Relaxed structures from a DFT study of these cases:
- C on O's site with added F near the interface of amorphous HfO2 on amorphous InGaZnO4
- C on O's site near the interface of amorphous HfO2 on amorphous InGaZnO4

They can include metastable forms and reference structures, such as a clean host or a free molecule. Learned potentials proposed many of the starting structures, and made any amorphous part.

A periodic cell (CFGa20Hf40In20O159Zn20, charge +3), relaxed in r2SCAN:
261
Lattice="11 0 0 0 11 0 0 0 26.3517" pbc="T T T"
O 7.902 1.031 0.053
O 6.066 8.419 0.084
In 1.726 9.343 0.227
O 5.195 0.108 0.49
O 4.39 5.714 0.452
Ga 0.893 4.353 0.734
O 3.435 8.286 0.677
In 9.542 2.175 0.87
O 10.419 5.632 0.903
Zn 5.216 2.044 0.978
O 0.22 7.991 1.129
O 7.641 9.774 1.539
O 7.203 5.452 1.649
Zn 6.992 7.514 1.554
In 4.843 9.575 1.815
In 9.703 9.552 1.843
In 1.891 1.065 1.886
O 0.738 10.319 1.862
Zn 7.241 0.598 2.033
O 0.777 2.864 2.006
O 1.852 5.373 2.031
O 3.667 2.173 2.21
Ga 9.01 5.532 2.222
In 3.622 6.628 2.177
O 6.601 2.436 2.348
O 8.786 7.463 2.32
Ga 0.648 6.787 2.481
O 9.256 3.701 2.615
O 9.205 0.933 2.67
Zn 6.154 4.241 2.76
O 5.362 7.747 2.756
O 3.201 10.457 2.834
Zn 2.957 3.799 2.895
O 1.985 7.834 3.169
O 5.856 10.855 3.419
O 4.54 4.908 3.486
Ga 1.618 9.634 3.562
Zn 4.239 0.942 3.686
Zn 8.144 2.495 3.743
O 10.472 5.955 3.674
In 0.117 3.87 3.796
O 10.305 9.308 3.934
O 1.202 0.638 4.081
In 10.159 0.402 4.546
O 7.689 5.957 4.523
In 9.102 7.614 4.509
O 2.02 3.943 4.62
In 5.804 7.079 4.667
Ga 6.843 10.335 4.843
O 6.866 3.227 5.045
O 3.698 6.806 4.992
O 7.236 8.597 5.051
O 10.203 2.632 5.186
O 8.176 0.588 5.287
O 3.773 1.68 5.41
O 2.035 9.456 5.453
In 3.666 4.783 5.554
Zn 5.484 2.195 5.927
Ga 7.298 4.788 5.886
In 1.942 0.74 6.035
Ga 2.947 7.995 6.102
O 5.659 5.565 6.329
O 5.992 0.09 6.362
O 9.852 7.588 6.512
O 10.898 10.771 6.48
Zn 0.377 8.836 6.654
O 4.65 8.514 6.808
Ga 10.587 3.061 6.924
Ga 7.724 0.988 7.072
O 0.113 4.764 7.337
Ga 4.689 10.249 7.264
O 8.406 4.85 7.37
O 1.767 7.427 7.384
Ga 9.814 6.082 7.51
O 0.958 1.947 7.64
O 6.462 2.313 7.649
O 3.297 4.466 7.6
Zn 5.539 6.983 7.669
O 3.041 10.899 7.673
O 9.158 2.149 7.768
Zn 1.749 5.603 8.032
O 8.308 10.669 8.268
In 10.358 0.395 8.393
O 7.221 7.115 8.609
O 0.631 9.562 8.788
In 7.815 3.498 8.944
In 7.95 8.895 9.148
O 5.363 10.692 9.063
Zn 5.445 1.766 9.225
Zn 1.953 2.34 9.196
O 4.473 6.569 9.247
Ga 2.317 10.15 9.198
Ga 4.171 4.59 9.259
O 10.371 6.619 9.27
O 3.867 2.701 9.686
O 3.913 9.233 9.848
O 6.024 4.482 9.924
Ga 0.117 8.224 9.969
O 2.416 5.352 10.086
C 4.856 10.069 10.082
O 7.043 1.97 10.282
O 2.263 0.486 10.393
O 10.16 0.843 10.373
O 9.188 3.869 10.492
In 6.342 6.544 10.545
Ga 3.198 7.024 10.59
O 9.513 8.901 10.557
Ga 9.693 5.616 10.696
O 6.783 8.655 10.93
O 1.322 2.797 10.975
O 1.683 8.066 10.955
In 8.4 0.801 11.321
O 8.229 6.324 11.533
Zn 0.685 0.569 11.582
In 3.285 1.974 11.707
Ga 1.682 4.46 11.67
Zn 6.559 3.204 11.801
O 4.579 6.794 11.85
Ga 5.778 10.021 11.847
O 0.047 5.321 11.888
F 5.256 1.4 12.174
O 3.429 4.03 12.24
In 8.7 8.309 12.409
In 9.917 3.261 12.492
O 0.262 9.883 12.513
O 7.366 10.592 12.671
O 7.98 2.215 12.865
Ga 4.439 5.337 12.946
Ga 1.127 8.327 12.984
O 10.751 1.486 13.1
O 6.135 4.547 13.112
O 4.616 9.558 13.126
O 2.556 1.011 13.374
O 2.071 6.704 13.396
O 10.457 7.498 13.367
O 1.055 3.867 13.606
Zn 7.744 5.724 13.682
O 7.389 7.614 13.776
O 9.388 4.641 13.954
Zn 10.35 10.676 13.953
Zn 5.756 8.34 14.076
Hf 0.237 5.738 14.158
Zn 3.32 10.395 14.266
Hf 7.153 1.05 14.542
Hf 1.302 2.09 14.568
O 1.915 8.909 14.692
O 4.316 5.639 14.765
O 8.774 10.918 15.034
O 5.433 2.281 15.093
Hf 3.015 7.227 15.319
O 0.496 0.29 15.512
Hf 5.627 4.255 15.461
O 7.331 5.16 15.611
O 4.729 8.277 15.632
O 8.12 2.339 15.735
O 10.714 2.722 15.757
O 1.653 5.756 15.785
O 5.974 10.851 15.764
O 2.682 2.647 15.947
O 10.189 5.969 15.921
O 3.147 10.83 16.145
Hf 9.157 4.233 16.164
Hf 9.708 1.107 16.457
Hf 4.477 1.232 16.633
Hf 1.254 9.761 16.764
O 7.532 7.845 16.93
O 10.788 8.231 17.113
Hf 6.001 9.155 17.098
O 2.385 7.897 17.165
O 5.366 4.353 17.379
Hf 0.594 6.395 17.448
O 10.943 4.265 17.61
Hf 1.822 3.345 17.674
O 10.255 10.575 17.709
O 8.328 4.619 17.942
O 5.892 1.54 18.055
O 5.189 7.55 18.14
Hf 9.018 8.684 18.134
Hf 6.788 6.13 18.186
O 9.296 1.946 18.255
O 3.493 2.262 18.34
O 7.535 10.106 18.302
O 4.853 10.134 18.536
O 2.042 10.267 18.453
O 2.15 5.184 18.576
O 1 1.955 18.778
Hf 3.514 8.531 19.075
Hf 5.262 3.259 19.21
Hf 9.841 3.729 19.272
O 10.593 6.123 19.299
O 8.157 7.172 19.27
Hf 9.868 0.414 19.627
Hf 6.314 0.308 19.749
O 5.868 5.3 19.745
O 1.663 7.776 19.724
Hf 2.6 0.818 19.77
O 10.024 9.126 19.891
O 6.867 2.512 20.216
O 4.596 1.302 20.431
Hf 1.392 5.787 20.401
O 8.652 4.725 20.512
O 8.187 0.069 20.697
O 0.591 0.2 20.706
O 9.747 2.175 20.736
O 0.426 4.051 20.71
O 4.252 7.626 20.72
O 3.011 9.935 20.654
O 4.162 3.854 20.806
Hf 9.271 6.598 20.955
Hf 0.8 9.131 21.077
O 2.303 2.029 21.413
O 6.025 9.966 21.451
Hf 4.681 5.738 21.609
Hf 7.549 3.583 21.784
O 0.155 7.036 21.751
Hf 0.407 2.263 21.886
O 7.97 7.82 21.864
O 2.55 5.93 22.009
O 6.522 5.239 22.302
Hf 4.21 9.235 22.293
Hf 7.944 9.78 22.33
Hf 4.15 2.358 22.352
O 10.121 9.569 22.543
O 2.104 8.687 22.62
O 4.043 0.24 22.859
O 6.185 2.439 22.904
O 8.95 5.591 22.855
O 5.117 7.412 23.125
O 4.175 4.309 23.226
O 8.752 2.888 23.256
O 0.631 0.836 23.466
O 0.437 3.421 23.533
Hf 1.548 6.966 23.471
Hf 7.261 6.749 23.579
O 8.534 0.14 23.951
O 7.304 8.793 24.078
O 3.288 2.143 24.324
Hf 9.722 4.41 24.355
Hf 10.41 10.44 24.36
O 3.967 9.278 24.528
O 6.135 0.308 24.582
Hf 7.345 1.975 24.572
O 0.099 6.028 24.596
O 2.958 6.341 24.721
Hf 4.139 0.254 24.881
O 5.907 5.854 24.898
O 0.618 8.639 24.883
Hf 1.223 2.078 25.014
Hf 4.016 4.35 25.192
O 8.506 6.36 25.26
Hf 4.584 7.422 25.321
O 8.276 3.581 25.625
O 5.594 3.085 25.739
Hf 7.287 10.017 25.772
O 10.803 0.817 25.924
O 10.772 3.358 25.937
Hf 10.173 7.287 25.861
O 9.313 9.267 25.897
O 2.283 3.695 26.042
O 2.39 0.4 26.127
Zn 6.885 4.815 26.207

A periodic cell (CFGa20Hf40In20O159Zn20, charge +3), relaxed in r2SCAN:
261
Lattice="11 0 0 0 11 0 0 0 26.3517" pbc="T T T"
O 7.913 1.02 0.049
O 6.082 8.409 0.09
In 1.74 9.339 0.251
O 4.408 5.71 0.448
O 5.223 0.085 0.476
Ga 0.896 4.372 0.74
O 3.451 8.278 0.689
In 9.536 2.178 0.872
O 10.405 5.629 0.91
Zn 5.243 2.022 0.964
O 0.227 7.987 1.157
O 7.661 9.764 1.543
Zn 7.011 7.507 1.556
O 7.211 5.443 1.669
In 4.868 9.566 1.817
In 1.902 1.071 1.891
In 9.721 9.548 1.87
O 0.758 10.315 1.892
O 0.819 2.886 2.021
O 1.857 5.41 2.02
Zn 7.271 0.576 2.053
O 3.691 2.176 2.184
Ga 9.017 5.538 2.244
In 3.652 6.613 2.191
O 6.652 2.412 2.307
O 8.788 7.461 2.351
Ga 0.677 6.815 2.529
O 9.277 3.706 2.633
O 9.246 0.917 2.673
Zn 6.167 4.189 2.754
O 5.391 7.742 2.766
O 3.239 10.485 2.81
Zn 2.945 3.792 2.867
O 2.022 7.858 3.201
O 5.873 10.84 3.423
O 4.555 4.874 3.451
Ga 1.696 9.665 3.585
Zn 4.274 0.969 3.675
O 10.496 5.984 3.719
Zn 8.189 2.453 3.752
In 0.118 3.871 3.812
O 10.3 9.283 3.975
O 1.24 0.629 4.108
O 7.753 5.94 4.549
In 10.196 0.38 4.575
O 2.018 3.971 4.589
In 9.117 7.617 4.551
In 5.841 7.029 4.659
Ga 6.827 10.303 4.863
O 6.869 3.168 5.003
O 3.747 6.752 4.968
O 7.252 8.568 5.12
O 10.188 2.609 5.176
O 8.186 0.546 5.274
O 3.781 1.782 5.363
In 3.699 4.711 5.531
O 2.182 9.503 5.452
Ga 7.336 4.706 5.854
Zn 5.508 2.128 5.958
Ga 3.013 7.976 6.049
In 2.039 0.708 6.067
O 5.697 5.472 6.283
O 5.968 0.037 6.371
O 10.965 10.719 6.484
Zn 0.459 8.837 6.741
O 9.688 7.682 6.768
O 4.722 8.442 6.785
Ga 10.571 3.048 6.915
Ga 7.742 0.926 7.067
O 1.72 7.375 7.202
O 8.508 4.668 7.284
O 0.136 4.758 7.295
Ga 4.748 10.138 7.396
O 0.966 1.935 7.609
O 3.297 4.421 7.574
Ga 9.795 6.005 7.564
Zn 5.646 6.915 7.605
O 6.483 2.25 7.662
O 3.14 10.94 7.75
O 9.188 2.088 7.786
Zn 1.775 5.606 7.978
O 8.402 10.583 8.162
In 10.424 0.367 8.4
O 7.412 6.815 8.497
In 8.342 8.596 8.467
O 0.681 9.559 8.832
In 7.841 3.419 8.928
O 5.495 10.73 9.077
Zn 1.941 2.333 9.171
Ga 4.208 4.57 9.215
O 4.647 6.426 9.162
Zn 5.417 1.744 9.259
O 10.407 6.561 9.294
Ga 2.432 10.115 9.299
O 3.848 2.72 9.706
O 3.667 8.892 9.683
O 6.407 8.852 9.786
O 6.095 4.375 9.936
O 2.46 5.559 9.979
Ga 0.08 8.247 10.011
C 5.773 9.901 10.038
O 7.056 1.905 10.294
O 2.181 0.516 10.448
O 10.173 0.886 10.367
In 6.407 6.465 10.414
Ga 3.307 7.265 10.417
O 9.364 8.851 10.352
O 9.034 3.916 10.62
Ga 9.654 5.65 10.741
O 1.284 2.968 10.896
O 1.513 7.997 11.126
In 8.404 0.696 11.279
Ga 1.724 4.664 11.472
O 8.205 6.49 11.48
Zn 0.61 0.382 11.598
In 3.139 2.071 11.717
Zn 6.759 3.29 11.745
O 4.683 6.86 11.746
O 0.041 5.296 11.892
Ga 5.609 10.366 11.926
F 5.141 1.229 12.1
O 3.391 4.141 12.178
In 8.831 8.436 12.42
In 10.048 3.23 12.456
O 10.871 9.75 12.521
O 7.429 10.302 12.459
Ga 4.5 5.401 12.85
O 7.931 2.062 12.892
Ga 1.034 8.26 12.98
O 10.777 1.419 13.079
O 6.171 4.559 13.08
O 4.568 9.61 13.126
O 2.54 1.032 13.39
O 2.049 6.648 13.436
O 10.415 7.386 13.413
O 1.01 3.791 13.652
Zn 7.787 5.791 13.677
O 7.399 7.67 13.677
O 9.365 4.595 13.922
Zn 5.754 8.356 13.997
Zn 10.253 10.719 14.02
Hf 0.273 5.664 14.173
Zn 3.264 10.393 14.288
Hf 7.123 1.155 14.626
Hf 1.274 2.059 14.62
O 1.869 8.914 14.617
O 4.337 5.682 14.686
O 5.377 2.324 15.104
O 8.68 10.946 15.101
Hf 2.998 7.224 15.28
Hf 5.613 4.306 15.436
O 0.429 0.269 15.538
O 7.327 5.199 15.595
O 4.72 8.296 15.566
O 10.625 2.691 15.746
O 8.045 2.381 15.829
O 1.684 5.734 15.823
O 5.905 10.885 15.764
O 10.209 5.952 15.919
O 2.64 2.648 15.988
Hf 9.142 4.253 16.154
O 3.077 10.848 16.153
Hf 9.655 1.107 16.515
Hf 4.442 1.234 16.65
Hf 1.225 9.762 16.791
O 7.518 7.859 16.925
O 2.364 7.928 17.132
O 10.758 8.229 17.128
Hf 5.974 9.162 17.064
O 5.359 4.386 17.36
Hf 0.595 6.401 17.453
O 10.954 4.252 17.607
Hf 1.837 3.368 17.724
O 10.238 10.581 17.749
O 8.329 4.64 17.938
O 5.882 1.559 18.049
O 5.166 7.566 18.112
Hf 8.994 8.698 18.15
Hf 6.783 6.143 18.17
O 9.278 1.951 18.303
O 7.501 10.117 18.29
O 3.493 2.268 18.367
O 4.82 10.158 18.498
O 2.008 10.274 18.476
O 2.159 5.211 18.598
O 0.995 1.967 18.81
Hf 3.504 8.541 19.072
Hf 5.272 3.278 19.205
Hf 9.85 3.744 19.281
O 10.59 6.112 19.301
O 8.148 7.18 19.271
Hf 6.31 0.318 19.742
Hf 9.873 0.426 19.667
O 5.862 5.317 19.731
O 1.653 7.784 19.716
Hf 2.6 0.822 19.791
O 10.012 9.125 19.91
O 6.868 2.519 20.214
O 4.6 1.298 20.439
Hf 1.392 5.803 20.417
O 8.647 4.734 20.509
O 8.18 0.076 20.701
O 0.595 0.205 20.736
O 0.435 4.059 20.716
O 4.25 7.629 20.709
O 3.019 9.936 20.655
O 9.743 2.195 20.77
O 4.176 3.855 20.807
Hf 9.27 6.603 20.956
Hf 0.795 9.133 21.088
O 2.31 2.038 21.426
O 6.026 9.962 21.444
Hf 4.688 5.743 21.61
Hf 7.566 3.576 21.79
O 0.156 7.041 21.757
Hf 0.415 2.279 21.906
O 7.974 7.824 21.868
O 2.556 5.939 22.019
O 6.532 5.236 22.294
Hf 4.217 9.233 22.291
Hf 7.944 9.783 22.339
Hf 4.162 2.36 22.357
O 2.106 8.691 22.623
O 10.128 9.569 22.554
O 4.045 0.237 22.861
O 6.196 2.438 22.9
O 8.96 5.589 22.856
O 5.124 7.405 23.117
O 4.182 4.311 23.226
O 8.754 2.896 23.282
O 0.633 0.845 23.48
O 0.444 3.432 23.549
Hf 1.555 6.972 23.487
Hf 7.269 6.745 23.578
O 8.543 0.135 23.956
O 7.302 8.791 24.08
O 3.299 2.144 24.333
Hf 9.724 4.419 24.378
Hf 10.417 10.441 24.375
O 3.981 9.27 24.528
O 6.143 0.308 24.571
Hf 7.343 1.982 24.585
O 0.108 6.032 24.611
O 2.969 6.342 24.725
Hf 4.147 0.246 24.882
O 5.92 5.85 24.896
O 0.633 8.638 24.904
Hf 1.232 2.08 25.029
Hf 4.025 4.346 25.194
O 8.518 6.356 25.26
Hf 4.597 7.417 25.326
O 5.609 3.078 25.728
O 8.284 3.58 25.653
Hf 7.293 10.018 25.775
O 10.815 0.816 25.941
Hf 10.181 7.287 25.881
O 9.321 9.261 25.902
O 10.78 3.357 25.951
O 2.286 3.707 26.044
O 2.401 0.395 26.132
Zn 6.891 4.823 26.222

A periodic cell (CFGa20Hf40In20O159Zn20, charge +2, net moment 1 μB), relaxed in r2SCAN:
261
Lattice="11 0 0 0 11 0 0 0 26.3517" pbc="T T T"
O 7.874 1.033 0.058
O 6.048 8.404 0.114
In 1.729 9.32 0.228
O 4.393 5.697 0.439
O 5.189 0.09 0.467
Ga 0.89 4.339 0.729
O 3.434 8.261 0.67
In 9.526 2.173 0.86
O 10.409 5.613 0.902
Zn 5.227 2.028 0.979
O 0.221 7.971 1.13
O 7.643 9.767 1.543
Zn 6.987 7.5 1.581
O 7.194 5.434 1.678
In 9.709 9.548 1.85
In 4.848 9.554 1.803
In 1.894 1.047 1.882
O 0.752 10.297 1.862
Zn 7.258 0.593 2.035
O 0.788 2.853 2.004
O 1.855 5.359 2.02
O 3.669 2.159 2.201
Ga 9.009 5.518 2.225
In 3.64 6.598 2.18
O 6.62 2.425 2.335
O 8.788 7.451 2.321
Ga 0.661 6.774 2.482
O 9.245 0.9 2.647
O 9.257 3.682 2.62
Zn 6.176 4.212 2.832
O 5.359 7.734 2.782
O 3.216 10.44 2.824
Zn 2.96 3.777 2.913
O 2.004 7.814 3.162
O 5.857 10.851 3.386
O 4.532 4.887 3.492
Ga 1.645 9.611 3.567
Zn 4.238 0.93 3.686
O 10.475 5.942 3.667
Zn 8.172 2.45 3.758
In 0.121 3.859 3.79
O 10.322 9.291 3.933
O 1.245 0.61 4.09
O 7.685 5.963 4.547
In 9.12 7.601 4.517
In 10.207 0.382 4.553
O 2.012 3.964 4.626
In 5.802 7.094 4.711
Ga 6.86 10.336 4.8
O 6.851 3.234 5
O 3.702 6.781 5.023
O 7.263 8.605 5.03
O 8.198 0.612 5.22
O 10.215 2.622 5.183
O 3.768 1.721 5.389
O 2.075 9.424 5.455
In 3.665 4.755 5.587
Zn 5.504 2.156 5.912
Ga 7.301 4.766 5.888
In 2.016 0.654 6.06
Ga 2.999 7.991 6.146
O 6 0.095 6.288
O 5.657 5.519 6.341
O 9.89 7.546 6.508
O 10.961 10.746 6.481
Zn 0.404 8.803 6.705
O 4.732 8.464 6.807
Ga 10.63 3.046 6.919
Ga 7.77 0.96 7.028
O 0.115 4.749 7.39
O 8.404 4.816 7.371
O 1.817 7.415 7.423
Ga 4.839 10.19 7.362
Ga 9.795 6.062 7.541
O 1.004 1.927 7.609
O 6.511 2.283 7.622
O 3.306 4.441 7.653
Zn 5.555 6.913 7.702
O 3.137 10.803 7.697
O 9.197 2.134 7.761
Zn 1.76 5.59 8.075
O 8.442 10.61 8.109
In 10.426 0.383 8.409
O 7.27 7.101 8.59
O 0.635 9.532 8.813
In 7.816 3.422 8.925
O 5.683 10.619 8.956
Zn 5.464 1.567 9.142
In 7.891 8.946 9.082
Zn 2.004 2.293 9.161
Ga 2.38 10.035 9.218
Ga 4.196 4.536 9.325
O 4.569 6.452 9.321
O 10.326 6.615 9.291
O 3.944 2.62 9.655
O 3.649 8.9 9.933
O 6.093 4.437 9.99
Ga 0.025 8.25 10.014
O 2.444 5.396 10.129
O 2.189 0.462 10.318
O 6.97 1.897 10.334
O 10.113 0.938 10.361
In 6.399 6.524 10.528
Ga 3.183 7.139 10.541
O 9.413 8.947 10.542
Ga 5.178 9.768 10.493
O 9.002 3.923 10.579
Ga 9.654 5.646 10.732
O 6.613 8.7 10.819
O 1.397 2.776 10.949
O 1.476 7.9 11.087
In 8.333 0.694 11.311
Zn 0.626 0.583 11.548
In 3.323 1.857 11.616
O 8.231 6.426 11.569
Zn 6.763 3.359 11.73
Ga 1.713 4.434 11.67
O 0.001 5.209 11.889
O 4.565 6.905 11.964
O 3.533 3.974 12.13
C 4.798 10.82 12.123
In 9.867 3.253 12.489
In 8.672 8.436 12.5
O 0.301 9.948 12.571
F 5.783 0.752 12.748
O 7.988 2.2 12.849
Ga 4.464 5.297 12.912
O 8.213 10.475 12.93
Ga 1.05 8.328 12.984
O 4.417 9.946 12.974
O 10.808 1.56 13.149
O 6.19 4.598 13.109
O 2.634 1.062 13.387
O 10.404 7.479 13.369
O 2.02 6.715 13.476
Zn 5.453 8.184 13.453
O 1.184 3.938 13.586
Zn 7.765 5.828 13.73
O 7.207 7.662 13.705
Zn 10.21 10.752 13.908
O 9.381 4.639 13.986
Hf 0.217 5.729 14.165
Zn 3.048 10.425 14.379
Hf 1.371 2.16 14.521
Hf 7.345 1.008 14.599
O 4.264 5.572 14.734
O 1.845 8.893 14.734
O 5.611 2.314 15.077
O 4.649 8.316 15.198
Hf 2.965 7.154 15.318
O 8.901 10.926 15.345
Hf 5.667 4.277 15.424
O 0.639 0.338 15.529
O 8.335 2.393 15.705
O 7.334 5.26 15.66
O 6.057 10.882 15.734
O 1.624 5.669 15.843
O 2.82 2.643 15.88
O 10.969 2.825 15.879
O 10.176 6.032 15.92
Hf 9.163 4.281 16.21
O 3.341 10.761 16.224
Hf 9.922 1.176 16.557
Hf 4.518 1.325 16.569
Hf 5.764 9.086 16.765
Hf 1.207 9.759 16.8
O 7.444 8.111 16.923
O 2.333 7.894 17.141
O 10.741 8.269 17.151
O 5.362 4.292 17.337
Hf 1.762 3.384 17.535
Hf 0.561 6.427 17.476
O 10.869 4.346 17.649
O 5.002 7.415 17.816
O 10.435 10.63 17.806
O 8.273 4.655 17.954
O 5.839 1.494 18.057
Hf 6.709 6.143 18.144
Hf 8.981 8.781 18.155
O 9.305 2.016 18.287
O 3.46 2.314 18.295
O 2.146 10.257 18.424
O 5.082 9.925 18.54
O 2.094 5.177 18.569
O 7.935 10.449 18.57
O 1.01 1.995 18.673
Hf 3.504 8.517 19.034
Hf 5.213 3.242 19.18
O 8.079 7.209 19.194
Hf 9.805 3.808 19.314
O 10.557 6.13 19.322
Hf 9.639 0.455 19.649
Hf 2.542 0.86 19.712
O 5.805 5.329 19.685
O 1.632 7.78 19.698
Hf 6.292 0.263 19.778
O 9.95 8.963 19.97
O 6.832 2.52 20.18
O 4.546 1.288 20.387
Hf 1.365 5.785 20.403
O 8.596 4.801 20.53
O 0.477 0.198 20.63
O 4.25 7.606 20.647
O 2.994 9.944 20.626
O 0.405 4.045 20.723
O 9.657 2.236 20.763
O 4.149 3.845 20.799
O 8.097 0.187 20.942
Hf 9.238 6.697 20.918
Hf 0.757 9.144 21.054
O 2.253 2.011 21.396
O 5.976 9.928 21.451
Hf 4.664 5.733 21.597
Hf 7.541 3.543 21.755
O 0.141 7.027 21.757
Hf 0.357 2.244 21.877
O 7.89 7.83 21.861
O 2.542 5.945 21.997
Hf 4.118 2.345 22.33
O 6.505 5.207 22.277
Hf 4.167 9.234 22.261
Hf 7.889 9.78 22.402
O 2.064 8.698 22.599
O 10.073 9.549 22.569
O 4.019 0.23 22.843
O 6.154 2.425 22.882
O 8.949 5.629 22.862
O 5.077 7.387 23.09
O 4.144 4.297 23.214
O 8.71 2.891 23.277
O 0.6 0.819 23.452
O 0.403 3.402 23.523
Hf 1.526 6.974 23.464
Hf 7.249 6.716 23.562
O 8.514 0.106 24.017
O 7.256 8.75 24.123
O 3.262 2.125 24.304
Hf 9.693 4.418 24.356
Hf 10.399 10.419 24.374
O 3.95 9.265 24.512
O 6.121 0.291 24.558
Hf 7.3 1.985 24.582
O 0.092 6.02 24.6
O 2.946 6.342 24.715
Hf 4.123 0.241 24.867
O 5.893 5.836 24.881
O 0.611 8.625 24.887
Hf 1.201 2.07 24.998
Hf 4.004 4.342 25.179
O 8.493 6.33 25.272
Hf 4.579 7.416 25.305
O 8.255 3.581 25.642
O 5.578 3.057 25.716
Hf 7.273 10.013 25.786
O 10.793 0.812 25.924
O 10.759 3.354 25.931
Hf 10.16 7.269 25.871
O 9.304 9.245 25.91
O 2.27 3.683 26.023
O 2.38 0.383 26.116
Zn 6.872 4.832 26.226
